Simulation summary

CoFe(PO4)F (Cc); r²SCAN+U; shortest P–O distance 1.53 Å; shortest Fe–F distance 2.02 Å; shortest Fe–O distance 2.02 Å; shortest Co–F distance 2.06 Å; shortest Co–O distance 2.07 Å
Pd12Cu3Al (P4/mmm); r2SCAN meta-GGA; shortest Pd–Cu distance 2.71 Å; first-neighbor distance r(Pd–Pd) 2.71 Å; shortest Pd–Al distance 2.72 Å
Fr₃Pb₂F₇ (I4/mmm); r2SCAN meta-GGA; shortest Pb–F distance 2.40 Å; shortest Fr–F distance 2.96 Å
Y₂ScRhAl₃Ge₂ (Amm2); r2SCAN meta-GGA; shortest Rh–Al distance 2.60 Å; shortest Al–Ge distance 2.66 Å; shortest Sc–Rh distance 2.73 Å; shortest Y–Rh distance 2.88 Å
Na₆RhF₁₂ (P-1); r2SCAN meta-GGA; shortest Rh–F distance 1.84 Å; first-neighbor distance r(F–F) 2.04 Å; shortest Na–F distance 2.17 Å
TlIn(CO₃)₂ (C2/c); r2SCAN meta-GGA; shortest C–O distance 1.28 Å; shortest In–O distance 2.13 Å; shortest Tl–O distance 2.74 Å
Rb₄KNp₃O₁₂ (I4/mmm); r²SCAN+U; shortest Np–O distance 1.84 Å; shortest K–O distance 2.54 Å; shortest Rb–O distance 3.10 Å
CaLa₃Bi₂ (P-4m2); r²SCAN+rVV10; shortest Ca–La distance 3.34 Å; shortest La–Bi distance 3.38 Å
HfAu4Al3 (R-3m); r2SCAN meta-GGA; shortest Au–Al distance 2.61 Å; shortest Hf–Au distance 2.88 Å
NiZnAs (F-43m); r2SCAN meta-GGA; shortest Ni–As distance 2.43 Å; shortest Ni–Zn distance 2.43 Å
La₈As₃PSe₄ (R-3m); r²SCAN+rVV10; shortest La–P distance 2.99 Å; shortest La–As distance 3.02 Å; shortest La–Se distance 3.09 Å
NaAg₂ZnBr₆ (C2/c); r²SCAN+rVV10; shortest Zn–Br distance 2.38 Å; shortest Ag–Br distance 2.65 Å; shortest Na–Br distance 2.77 Å